Computed values

[r²SCAN] Sr6Y2Al4O15 [C2]: shear modulus = 59 GPa, Young's modulus = 148 GPa